Simulation summary

Compound, Symmetry, System, Theory, Lattice thermal conductivity within one 100 nm grain (a) [W/(m K)], Lattice thermal conductivity within one 100 nm grain (b) [W/(m K)], Lattice thermal conductivity within one 100 nm grain (c) [W/(m K)]
hexagonal Ba4NaO12Ru3, P63mc, temperature: 600 K, r2SCAN, 1.2, 1.2, 0.86
orthorhombic O4Pr4Se3, Amm2, temperature: 300 K, r2SCAN, 3.8, 5.2, 1.7
YSc2N3, P-3m1, at 600 K, r2SCAN, 6.2, 6.2, 5.1
IrSbP, P21/c, at 600 K, r2SCAN, 8.0, 9.1, 8.6